According to rev-vdW-DF2, a neutral Ca vacancy in CaTcF6 (space group Fm-3m) (32-atom cell, from the pure elements) (remark: doubtful: it includes the strain energy of another functional's geometry) has a formation energy of 7.53 eV.

At the MS1 level, neutral antisite iridium on the gallium sublattice (site 1 of 2) in tetragonal MgScIr₄Ga₂ (space group P4/mmm) (32-atom cell, from the pure elements) (remark: doubtful: it includes the strain energy of another functional's geometry) shows a formation energy of 3.03 eV.

At the DFT-HSE06 level, a neutral missing zinc atom in hexagonal CaZnSi (space group P6₃/mmc) (54-atom cell, from the pure elements) (remark: doubtful: it includes the strain energy of another functional's geometry) shows a formation energy of 1.61 eV.

According to DFT-HSE06, a neutral platinum self-interstitial in trigonal RaPtBiO₆ (space group P312) (27-atom cell, from the pure elements) (remark: doubtful: it includes the strain energy of another functional's geometry) has a formation energy of 1.70 eV.

According to r²SCAN+rVV10, a neutral missing yttrium atom in monoclinic Y₂Sc₄InN₇ (space group C2/m) (42-atom cell, from the pure elements) has a formation energy of 9.66 eV.

According to DFT-r2SCAN, a neutral hydrogen self-interstitial in tetragonal beryllium dihydride (space group I-42d) (48-atom cell, Be-rich) has a formation energy of 2.81 eV.

According to optPBE-vdW, a neutral Pd vacancy (next to 10 Pd and 2 Y) in YPd7 (space group Fm-3m) (32-atom cell, Pd-rich) (remark: doubtful: it includes the strain energy of another functional's geometry) has a formation energy of 1.03 eV.

At the DFT-HSE06 level, a neutral missing selenium atom in hexagonal MoSeTe (space group P6₃mc) (24-atom cell, from the pure elements) (remark: doubtful: it includes the strain energy of another functional's geometry) shows a formation energy of 3.43 eV.

According to DFT (LDA), neutral antisite indium on the phosphorus sublattice (next to 1 P) in rhombohedral ordered In₀.₅Ga₀.₅P (space group R-3m) (32-atom cell, from the pure elements) (remark: doubtful: it includes the strain energy of another functional's geometry) has a formation energy of 1.19 eV.

According to DFT-PBEsol, a neutral missing potassium atom (site 2 of 2) in tetragonal K₂NaSbO₄ (space group I-4) (32-atom cell, from the pure elements) has a formation energy of 4.19 eV.

According to DFT-HSE06, a neutral missing molybdenum atom (site 3 of 3) in monoclinic WMo₃S₃Te₅ (space group Pm) (24-atom cell, from the pure elements) (remark: doubtful: it includes the strain energy of another functional's geometry) has a formation energy of 4.38 eV.

At the r²SCAN+D3(BJ) level, neutral antisite silver on the molybdenum sublattice in rhombohedral Nb₃Mo₃AgAl (space group R3) (32-atom cell, from the pure elements) shows a formation energy of 0.53 eV.

According to DFT-HSE06, a neutral Mo-on-Sn antisite (site 1 of 2) in NbMoSn2S8 (space group Pmm2) (24-atom cell, from the pure elements) (remark: doubtful: it includes the strain energy of another functional's geometry) has a formation energy of -1.73 eV.

At the r²SCAN+D4 level, a neutral O vacancy (site 1 of 2) in CuAsO4 (space group C2/c) (36-atom cell, from the pure elements) shows a formation energy of 2.12 eV.

According to SevenNet-l3i5 (machine-learned potential), a neutral missing strontium atom (12-fold site) in trigonal Sr₃Mg₂Au₄Ga₂ (space group P-3m1) (33-atom cell, from the pure elements) has a formation energy of 2.46 eV.

At the optB88-vdW level, a neutral hafnium self-interstitial in hexagonal HfZr₂ (space group P6/mmm) (36-atom cell, Zr-rich) (remark: doubtful: it includes the strain energy of another functional's geometry) shows a formation energy of 4.57 eV.